Simulation summary

Q: What does r2SCAN meta-GGA give for Hf7ZrO16 (P1)?
A: The % change in a per 1% change in cell volume is 0.32, the axial strain εb (%) at a volume strain of 1% is 0.32 and the percentage lattice strain Δc/c at 1% volume dilatation is 0.33.

Q: What does r²SCAN with spin–orbit coupling give for rhombohedral As2Se3 (R-3m, rhombohedral) (remark: The undoped crystal's own electrons and holes change the coefficient by 10 μV/K or more up to 10¹⁸ per cm³ at 600 K and up to 10¹⁹ at 900 K, and the second set's often at heavier doping and lower temperature too. Those values, of which some even have their sign reversed, hang on the gap, and on giving electrons and holes the same relaxation time. r2SCAN usually makes a gap too narrow. HSE06 gives these bands a gap of 0.74 eV)?
A: The intrinsic a-axis conductivity per unit relaxation time (σa/τ) at room temperature is 0.00015 ×10¹⁸ per Ω m s, the intrinsic a-axis conductivity per unit relaxation time (σa/τ) at T = 600 K is 0.075 ×10¹⁸ per Ω m s, the intrinsic a-axis conductivity per unit relaxation time (σa/τ) at T = 900 K is 0.83 ×10¹⁸ per Ω m s, the σc/τ (undoped, 300 K) is 6.1e-05 ×10¹⁸ per Ω m s, the σc/τ (undoped, 600 K) is 0.032 ×10¹⁸ per Ω m s and the σc/τ (undoped, 900 K) is 0.35 ×10¹⁸ per Ω m s.

Task: estimate the r²SCAN+rVV10 result for BiScSe3 (R3m) (at 600 K).
Answer: phonon frequency at 50% of cumulative κ_lat (grain size 100 nm) 42 cm^-1 and phonon frequency at 90% of cumulative κ_lat (grain size 100 nm) 100 cm^-1

Q: What does r²SCAN+rVV10 give for monoclinic RbAuI3 (C2/m, monoclinic)?
A: The mass-specific isochoric heat capacity at 298 K is 0.185 J g⁻¹ K⁻¹.

Q: What does r²SCAN with spin–orbit coupling give for holes in ZrAl3-type Pd3In (I4/mmm) (remark: The undoped crystal's own electrons and holes change the coefficient by 10 μV/K or more up to 10²¹ per cm³ at 300 K, up to 10²¹ at 600 K and up to 10²¹ at 900 K, and the second set's often at heavier doping and lower temperature too. Those values, of which some even have their sign reversed, hang on the overlap, and on giving electrons and holes the same relaxation time)?
A: The Seebeck coefficient S at T = 900 K and doping concentration 1e+18 cm⁻³ is -12 μV K⁻¹, the Seebeck coefficient S at T = 900 K and doping concentration 1e+19 cm⁻³ is -12 μV K⁻¹, the Seebeck coefficient S at T = 900 K and doping concentration 1e+20 cm⁻³ is -11 μV K⁻¹ and the Seebeck coefficient S at T = 900 K and doping concentration 1e+21 cm⁻³ is -8 μV K⁻¹.

Task: estimate the r²SCAN with spin–orbit coupling result for Cd2SeS (I-42d).
Answer: intrinsic Seebeck coefficient at 900 K with DOS scattering -676 μV K⁻¹

Task: estimate the r²SCAN+U+rVV10 result for monoclinic Co(BF4)2 (C2/c, monoclinic).
Answer: mean Co on-site force constant 193 N/m, mean B on-site force constant 590 N/m and mean F on-site force constant 236 N/m

Task: estimate the r²SCAN+U result for MnGa2MoO6 (C2/c).
Answer: rms displacement u_rms of Mn along [100] at T = 298 K 0.099 Å, √⟨u_b²⟩ of Mn at 298 K 0.073 Å, u_rms,∥c(Mn, 298 K) 0.074 Å, rms displacement u_rms of Ga along [100] at T = 298 K 0.068 Å, √⟨u_b²⟩ of Ga at 298 K 0.071 Å and u_rms,∥c(Ga, 298 K) 0.065 Å

Task: estimate the HSE06 with spin–orbit coupling result for trigonal CaAg2Te2 (P-3m1, trigonal).
Answer: intrinsic carrier concentration at 900 K 9.9e+14 per cm³

Q: What does r2SCAN meta-GGA give for tetragonal Sr2SnO4 (P4_2/ncm, tetragonal) (300 K)?
A: The grain-interior phonon thermal conductivity parallel to a at 100 nm grain size is 2.4 W m⁻¹ K⁻¹, the grain-interior phonon thermal conductivity parallel to b at 100 nm grain size is 2.4 W m⁻¹ K⁻¹ and the phonon thermal conductivity in the c direction inside one 100 nm grain is 1.5 W m⁻¹ K⁻¹.

Task: estimate the r2SCAN meta-GGA result for cubic AgMgCr4Se8 (F-43m, cubic).
Answer: distance between the nearest chromium and selenium atoms 2.53 Å, distance between the nearest magnesium and selenium atoms 2.55 Å and distance between the nearest silver and selenium atoms 2.57 Å

Task: estimate the HSE06 hybrid DFT result for monoclinic Nd5O4(TeO3)2Cl3 (C2/m, monoclinic).
Answer: electronic dielectric constant 3.63, n 1.90, birefringence magnitude 0.106, sub-gap reflectivity R 0.097 and αel 41.1 Å³ per formula unit

Q: What does r2SCAN meta-GGA give for rhombohedral TlYbS2 (R-3m, rhombohedral) (300 K)?
A: The size of cubic forces relative to harmonic forces in per cent for classical thermal motion is 22, the percent of heat-carrying phonon scattering due to four-phonon processes is 25 and the Wigner coherence term as a percentage of total κL is 4.

Q: What does r2SCAN meta-GGA give for monoclinic Sr3P3N7 (P2/c, monoclinic)?
A: The distance between the nearest phosphorus and nitrogen atoms is 1.59 Å and the distance between the nearest strontium and nitrogen atoms is 2.50 Å.

Task: estimate the r²SCAN with spin–orbit coupling result for monoclinic ZnAs2 (P2_1/c, monoclinic) (remark: The undoped crystal's own electrons and holes change the coefficient by 10 μV/K or more up to 10¹⁸ per cm³ at 600 K and up to 10¹⁹ at 900 K, and the second set's often at heavier doping and lower temperature too. Those values hang on the gap, and on giving electrons and holes the same relaxation time. r2SCAN usually makes a gap too narrow. HSE06 gives these bands a gap of 0.91 eV).
Answer: intrinsic thermopower along the third most conductive direction at room temperature -863 μV K⁻¹, intrinsic thermopower along the third most conductive direction at 600 K -452 μV K⁻¹ and intrinsic thermopower along the third most conductive direction at 900 K -305 μV K⁻¹

Q: What does HSE06 hybrid DFT give for monazite-type NdAsO4?
A: The electronic dielectric constant is 3.41, the n is 1.85, the birefringence magnitude is 0.067, the sub-gap reflectivity R is 0.089 and the αel is 8.50 Å³ per formula unit.